Calculated properties

AlGeSe (R-3m, no. 166)
functional: the study of doping limits (r2SCAN+rVV10, against HSE06's band edges)
p-type Fermi level limit above E_v: -0.86 eV